compound	space group	system	functional	calculated energy gap [eV]
Bi2I4O13	P212121	on the r2SCAN structure	PBE0	5.2
AgCl6Cs2Sb double perovskite	-	r2SCAN+rVV10 optimized structure	LC-ωPBE	6.7